Calculated properties

[PBEsol] Po2Rb2Zn (#72), gallium at the zinc position, 1 in 6: substitution energy = 0.7 eV
[r2SCAN+SOC] ScHfAg (Pnma), (001) surface, 6.0 Å film: vacuum work function = 3.7 eV
[PBEsol] Ag5Ge2O6 (#162), neutral germanium-on-silver antisite defect (10-fold site), 39-atom cell: density of states N(E) averaged over approximately E_F ± 0.4 eV = 0.183 states/eV per atom
[r2SCAN] CaSb2O4 (C2/m), neutral H interstitial, 28-atom cell (remark: doubtful): M_tot per cell = 1 μB